BiIn2P in P-4m2 / DFT (r2SCAN) / density: 6.162 g/cm^3 / mean nearest-neighbour distance: 2.686 Å / mean interatomic distance between phosphorus and its 4 nearest neighbouring atoms: 2.628 Å / mean interatomic distance between bismuth and its 4 nearest neighbouring atoms: 2.860 Å
GaNbOsSr in F-43m / hybrid DFT (HSE06) / density: 10.12 g/cm^3 / mean nearest-neighbour distance: 2.863 Å / lattice constant a: 6.612 Å / mean distance d_avg of the 8 nearest atoms from the Sr site: 2.863 Å
Cu2MnSeSnTe3 in Cm / DFT (r2SCAN) / density: 5.678 g/cm^3 / mean nearest-neighbour distance: 2.524 Å / lattice constant a: 8.593 Å / lattice parameter b: 8.593 Å / unit-cell edge length c: 7.392 Å / ∠(a, c) of the conventional cell: 125.2 °
SnBr4 in I-42m / HSE06+D3 / density: 3.541 g/cm^3 / mean nearest-neighbour distance: 2.448 Å / lattice constant a: 5.984 Å / unit-cell edge length c: 11.48 Å / mean distance d_avg of the 4 nearest atoms from the Sn site: 2.448 Å; vs measured: SnBr4 (P21/c): density = 3.7 g/cm³ (298 K)
ordered Cs0.5Rb1.5PtH2 in Amm2 / hybrid DFT (HSE06) / density: 5.259 g/cm^3 / mean nearest-neighbour distance: 2.214 Å / lattice constant a: 6.199 Å / lattice parameter b: 6.207 Å / unit-cell edge length c: 12.86 Å / mean interatomic distance between rubidium and its 5 nearest neighbouring atoms: 3.091 Å
AgLa2PtZn4 in Amm2 / DFT (r2SCAN) / density: 8.662 g/cm^3 / mean nearest-neighbour distance: 2.726 Å / lattice constant a: 7.029 Å / lattice parameter b: 4.568 Å / unit-cell edge length c: 10.06 Å / mean distance d_avg of the 9 nearest atoms from the Ag site: 2.850 Å
P6Pb2SiZn3 in C2 / DFT (r2SCAN) / density: 5.173 g/cm^3 / mean nearest-neighbour distance: 2.358 Å / lattice constant a: 12.46 Å / lattice parameter b: 5.632 Å / unit-cell edge length c: 7.923 Å / ∠(a, c) of the conventional cell: 107.8 °
ordered Cd0.2Zn0.8S0.2Se0.8 in Imm2 / DFT-PBEsol / density: 5.271 g/cm^3 / mean nearest-neighbour distance: 2.430 Å / lattice constant a: 3.995 Å / lattice parameter b: 3.996 Å / unit-cell edge length c: 28.49 Å / mean distance d_avg of the 4 nearest atoms from the Zn site: 2.419 Å
Ga6AlP5As2 in R3m / DFT (r2SCAN) / density: 4.242 g/cm^3 / mean nearest-neighbour distance: 2.372 Å / lattice constant a: 3.900 Å / unit-cell edge length c: 66.89 Å / mean distance d_avg of the 4 nearest atoms from the Ga site: 2.386 Å
Al3Ru in Pmmn / DFT (r2SCAN) / density: 5.040 g/cm^3 / mean nearest-neighbour distance: 2.588 Å / lattice constant a: 2.824 Å / lattice parameter b: 3.868 Å / unit-cell edge length c: 10.98 Å / mean distance d_avg of the 12 nearest atoms from the Ru site: 2.717 Å
Al3CuRu2 in P4/mmm / DFT (r2SCAN) / density: 7.271 g/cm^3 / mean nearest-neighbour distance: 2.546 Å / lattice constant a: 3.037 Å / unit-cell edge length c: 8.586 Å / mean distance d_avg of the 8 nearest atoms from the Cu site: 2.615 Å
AgCuMgSiTe4 in I-4 / DFT (r2SCAN) / density: 5.174 g/cm^3 / mean nearest-neighbour distance: 2.614 Å / lattice constant a: 6.250 Å / unit-cell edge length c: 12.06 Å / mean distance d_avg of the 4 nearest atoms from the Mg site: 2.836 Å
O2Sc6TaV in Fm-3m / DFT (r2SCAN) / density: 5.106 g/cm^3 / mean nearest-neighbour distance: 2.397 Å / lattice constant a: 8.855 Å / mean distance d_avg of the 12 nearest atoms from the V site: 3.131 Å
Ni2Pt3 in C2/m / DFT (r2SCAN) / density: 17.11 g/cm^3 / mean nearest-neighbour distance: 2.620 Å / lattice constant a: 8.356 Å / lattice parameter b: 3.821 Å / unit-cell edge length c: 5.879 Å / ∠(a, c) of the conventional cell: 133.4 °
Pt4Ru2ScZr5 in I4mm / DFT (r2SCAN) / density: 11.37 g/cm^3 / mean nearest-neighbour distance: 2.827 Å / lattice constant a: 4.587 Å / unit-cell edge length c: 20.60 Å / mean interatomic distance between scandium and its 8 nearest neighbouring atoms: 2.817 Å / mean interatomic distance between zirconium and its 8 nearest neighbouring atoms: 2.876 Å
ordered LiCaP0.5As0.5 in P-6m2 / DFT (r2SCAN) / density: 2.770 g/cm^3 / mean nearest-neighbour distance: 2.687 Å / lattice constant a: 4.303 Å / unit-cell edge length c: 7.474 Å / mean distance d_avg of the 12 nearest atoms from the Ca site: 3.109 Å
KLi2S4Sb in I-42m / DFT (r2SCAN) / density: 2.619 g/cm^3 / mean nearest-neighbour distance: 2.494 Å / lattice constant a: 6.724 Å / unit-cell edge length c: 8.497 Å / mean interatomic distance between sulfur and its 3 nearest neighbouring atoms: 2.475 Å
CaSSeSn in Pmm2 / DFT-PBEsol / density: 4.545 g/cm^3 / mean nearest-neighbour distance: 2.857 Å / lattice constant a: 4.108 Å / lattice parameter b: 5.818 Å / unit-cell edge length c: 4.124 Å / mean distance d_avg of the 6 nearest atoms from the Ca site: 2.910 Å
TiFeNiAl in F-43m, +1.5% biaxial strain in the (001) plane / DFT (r2SCAN) / density: 6.215 g/cm^3 / mean nearest-neighbour distance: 2.543 Å / shortest Al–neighbor distance in the first coordination shell: 2.543 Å / longest Al bond length in the first coordination shell: 2.543 Å / strain component in the direction normal to (001): -1.269 %
KO6Rb3SSe in P3m1 / DFT (r2SCAN) / density: 3.458 g/cm^3 / mean nearest-neighbour distance: 2.056 Å / lattice constant a: 6.161 Å / unit-cell edge length c: 7.342 Å / mean interatomic distance between potassium and its 6 nearest neighbouring atoms: 2.650 Å / mean interatomic distance between rubidium and its 6 nearest neighbouring atoms: 3.060 Å
As2P9Sb in P1 / rVV10 / density: 3.484 g/cm^3 / mean nearest-neighbour distance: 2.336 Å / lattice constant a: 5.739 Å / lattice parameter b: 6.721 Å / unit-cell edge length c: 7.128 Å / mean interatomic distance between arsenic and its 3 nearest neighbouring atoms: 2.444 Å
CaCl3Cs2I in Immm / DFT (r2SCAN) / density: 3.095 g/cm^3 / mean nearest-neighbour distance: 2.960 Å / lattice constant a: 5.424 Å / lattice parameter b: 6.073 Å / unit-cell edge length c: 17.56 Å / average nearest-neighbor distance for iodine atoms: 3.037 Å
AsCa4Cd in P4/mmm / DFT (r2SCAN) / density: 2.969 g/cm^3 / mean nearest-neighbour distance: 3.137 Å / lattice constant a: 5.121 Å / unit-cell edge length c: 7.414 Å / mean distance d_avg of the 8 nearest atoms from the Cd site: 3.197 Å
Co2MnPd3Ti3Zr3 in Cmm2 / DFT (r2SCAN) / density: 8.091 g/cm^3 / mean nearest-neighbour distance: 2.602 Å / lattice constant a: 4.195 Å / lattice parameter b: 12.58 Å / unit-cell edge length c: 7.071 Å / mean interatomic distance between cobalt and its 4 nearest neighbouring atoms: 2.481 Å
In6P4SbAs in Cm / DFT (r2SCAN) / density: 5.050 g/cm^3 / mean nearest-neighbour distance: 2.585 Å / lattice constant a: 22.21 Å / lattice parameter b: 4.276 Å / unit-cell edge length c: 7.410 Å / ∠(a, c) of the conventional cell: 109.4 °
LaS2 (lanthanum disulfide) in C2/m / DFT (r2SCAN) / density: 4.306 g/cm^3 / mean nearest-neighbour distance: 2.621 Å / lattice constant a: 8.139 Å / lattice parameter b: 5.084 Å / unit-cell edge length c: 7.653 Å / ∠(a, c) of the conventional cell: 98.51 °; vs measured: LaS2 (tetragonal): density = 4.9 g/cm³
Ga2O (gallium suboxide) in P63mc / DFT (r2SCAN) / density: 5.218 g/cm^3 / mean nearest-neighbour distance: 2.248 Å / lattice constant a: 2.973 Å / unit-cell edge length c: 12.92 Å / mean distance d_avg of the 3 nearest atoms from the Ga site: 2.423 Å; vs measured: Ga2O (phase not stated): density = 4.77 g/cm³
OS7Ti4 in P1 / DFT-PBEsol / density: 3.162 g/cm^3 / mean nearest-neighbour distance: 2.186 Å / lattice constant a: 4.752 Å / lattice parameter b: 4.785 Å / unit-cell edge length c: 9.976 Å
ordered Sn0.75Si0.25O2 in C2 / DFT-PBEsol / density: 3.337 g/cm^3 / mean nearest-neighbour distance: 1.814 Å / lattice constant a: 5.391 Å / lattice parameter b: 13.37 Å / unit-cell edge length c: 7.561 Å / ∠(a, c) of the conventional cell: 110.7 °
MgTaPd6 in P4/mmm / DFT (r2SCAN) / density: 11.54 g/cm^3 / mean nearest-neighbour distance: 2.748 Å / lattice constant a: 3.938 Å / unit-cell edge length c: 7.832 Å / mean distance d_avg of the 12 nearest atoms from the Ta site: 2.752 Å
Y2In3Ga3P8 in P3m1 / DFT (r2SCAN) / density: 4.083 g/cm^3 / mean nearest-neighbour distance: 2.484 Å / lattice constant a: 4.083 Å / unit-cell edge length c: 27.58 Å / mean distance d_avg of the 4 nearest atoms from the P site: 2.534 Å
CNNbTi in P-3m1 / DFT (r2SCAN) / density: 6.441 g/cm^3 / mean nearest-neighbour distance: 2.180 Å / lattice constant a: 3.020 Å / unit-cell edge length c: 10.89 Å / mean distance d_avg of the 6 nearest atoms from the Nb site: 2.261 Å